First-principles data

Within r²SCAN, with independent particles, Heusler Ir₂MnGa is found to have a film's extinction coefficient k at 193 nm of 2.13, a film's refractive index n at 193 nm of 1.65 and a thickness for an optical density of 3 at 193 nm of 51 nm.
Within r²SCAN+rVV10, with independent particles, SrInAs (P4/nmm) is found to have a film's extinction coefficient k at 193 nm of 1.80 and a film's refractive index n at 193 nm of 1.18.
Fe₃Ni₁₂Rh (P4/mmm, #123) was studied in r²SCAN, with independent particles, where its film's extinction coefficient k at 193 nm equals 1.72, its film's refractive index n at 193 nm equals 1.33 and its thickness for an optical density of 3 at 193 nm equals 64 nm.
eta-carbide Mo₃Mn₃C was studied in r²SCAN, with independent particles, where its film's extinction coefficient k at 193 nm equals 2.43, its film's refractive index n at 193 nm equals 1.52 and its thickness for an optical density of 3 at 193 nm equals 45 nm.
zinc blende magnesium selenide (F4̄3m, #216) was studied in r²SCAN with the gap of HSE06, with independent particles, where its film's extinction coefficient k at 193 nm equals 1.95 and its film's refractive index n at 193 nm equals 2.51.
Zr₅CuIn₃ (P6̄2m, #189) was studied in r²SCAN, with independent particles, where its film's extinction coefficient k at 193 nm equals 2.36, its film's refractive index n at 193 nm equals 2.07 and its thickness for an optical density of 3 at 193 nm equals 44 nm.
Within r²SCAN+rVV10, with independent particles, PdAsSe (P2₁3, #198) is found to have a film's extinction coefficient k at 193 nm of 1.58, a film's refractive index n at 193 nm of 1.41 and a thickness for an optical density of 3 at 193 nm of 70 nm.
Within r²SCAN+rVV10, with independent particles, Bi₄Te₃ (R3̄m, #166) is found to have a film's extinction coefficient k at 193 nm of 1.10 and a film's refractive index n at 193 nm of 1.24.
Within r²SCAN, with independent particles, K₁₂Au₅Bi (Immm, #71) is found to have a film's extinction coefficient k at 193 nm of 0.89, a film's refractive index n at 193 nm of 0.81 and a thickness for an optical density of 3 at 193 nm of 126 nm.
NaV₃O₇ (Pmn2₁, #31) was studied in r²SCAN+U with the gap of HSE06, with independent particles, where its film's extinction coefficient k at 193 nm equals 0.66 and its film's refractive index n at 193 nm equals 2.61.
Within r²SCAN, with independent particles, V₄AlGeC₂ (P6̄m2, #187) is found to have a film's extinction coefficient k at 193 nm of 3.04, a film's refractive index n at 193 nm of 2.00 and a thickness for an optical density of 3 at 193 nm of 34 nm.
Within r²SCAN, with independent particles, LiMg₆Rh (I4/mmm, #139) is found to have a film's extinction coefficient k at 193 nm of 1.43 and a film's refractive index n at 193 nm of 0.48.
Within r²SCAN with the gap of HSE06, with independent particles, chalcopyrite copper aluminum ditelluride is found to have a film's extinction coefficient k at 193 nm of 2.61 and a film's refractive index n at 193 nm of 2.17.
Within r²SCAN with the gap of HSE06, with independent particles, Ti₃GeO₈ (P2/m, #10) is found to have a film's extinction coefficient k at 193 nm of 1.23 and a film's refractive index n at 193 nm of 1.83.
Within r²SCAN with the gap of HSE06, with independent particles, ZnBeSi2N4 (P21) is found to have a film's extinction coefficient k at 193 nm of 0.07 and a film's refractive index n at 193 nm of 2.63.
Ca4Au (C2/m) was studied in r²SCAN, with independent particles, where its film's extinction coefficient k at 193 nm equals 1.41, its film's refractive index n at 193 nm equals 0.96 and its thickness for an optical density of 3 at 193 nm equals 80 nm.
Within r²SCAN+D4, with independent particles, Sb₃TeSe₂ (P3̄m1, #164) is found to have a film's extinction coefficient k at 193 nm of 1.49 and a film's refractive index n at 193 nm of 0.92.
Sr₆In₂N (Fm3̄m, #225) was studied in r²SCAN, with independent particles, where its film's extinction coefficient k at 193 nm equals 1.07 and its film's refractive index n at 193 nm equals 0.84.
L21 Pd₂MnSn was studied in r²SCAN, with independent particles, where its film's extinction coefficient k at 193 nm equals 1.68, its film's refractive index n at 193 nm equals 1.70 and its thickness for an optical density of 3 at 193 nm equals 64 nm.
In₃GaSb₄ (P4̄3m, #215) was studied in r²SCAN+rVV10 with the gap of HSE06, with independent particles, where its film's extinction coefficient k at 193 nm equals 2.30 and its film's refractive index n at 193 nm equals 0.85.
ScCu₄In (F4̄3m, #216) was studied in r²SCAN, with independent particles, where its film's extinction coefficient k at 193 nm equals 1.94, its film's refractive index n at 193 nm equals 1.02 and its thickness for an optical density of 3 at 193 nm equals 58 nm.
Within r²SCAN+U with the gap of HSE06, with independent particles, pseudobrookite-type iron dititanate is found to have a film's extinction coefficient k at 193 nm of 1.12 and a film's refractive index n at 193 nm of 2.18.
Within r²SCAN+rVV10, with independent particles, In₅Bi₂Te (I4/mcm, #140) is found to have a film's extinction coefficient k at 193 nm of 1.92 and a film's refractive index n at 193 nm of 0.47.
Within r²SCAN with the gap of HSE06, with independent particles, NaC10NF14 (P-1) is found to have a film's extinction coefficient k at 193 nm of 0.95 and a film's refractive index n at 193 nm of 1.45.
Sc₄GeTe₃ (Pm3̄m, #221) was studied in r²SCAN+rVV10, with independent particles, where its film's extinction coefficient k at 193 nm equals 1.71 and its film's refractive index n at 193 nm equals 1.93.
Er₂Ir₃Si (R3̄m, #166) was studied in r²SCAN, with independent particles, where its film's extinction coefficient k at 193 nm equals 1.82, its film's refractive index n at 193 nm equals 1.99 and its thickness for an optical density of 3 at 193 nm equals 58 nm.
LaSm₂Co (Pnma, #62) was studied in r²SCAN, with independent particles, where its film's extinction coefficient k at 193 nm equals 1.77 and its film's refractive index n at 193 nm equals 0.84.
Fe₆Si₂B (P6̄2m, #189) was studied in r²SCAN, with independent particles, where its film's extinction coefficient k at 193 nm equals 2.07 and its film's refractive index n at 193 nm equals 2.11.
Within r²SCAN, with independent particles, L12 Pd3Sn (Pm-3m) is found to have a film's extinction coefficient k at 193 nm of 1.64 and a film's refractive index n at 193 nm of 1.50.
ThGe2 (Cmcm) was studied in r²SCAN, with independent particles, where its film's extinction coefficient k at 193 nm equals 2.57, its film's refractive index n at 193 nm equals 1.51 and its thickness for an optical density of 3 at 193 nm equals 42 nm.
Within r²SCAN, with independent particles, YMg₄Cu (Cmmm, #65) is found to have a film's extinction coefficient k at 193 nm of 1.51 and a film's refractive index n at 193 nm of 0.50.
Within r²SCAN, with independent particles, V3W3Si2 (R32) is found to have a film's extinction coefficient k at 193 nm of 2.21 and a film's refractive index n at 193 nm of 1.89.